Simulation summary

gas-phase dissociative ionization e⁻ + 1-C4H8 → allyl⁺ + CH3 + 2 e⁻, parent molecule: 1-butene, allyl: allyl radical by B2GP-PLYP-D3(BJ)//ωB97X-D3(BJ) (remark: this method's mean absolute error is over its lab check's limit) -> 0 K thermochemical limit for the reaction 11.06 eV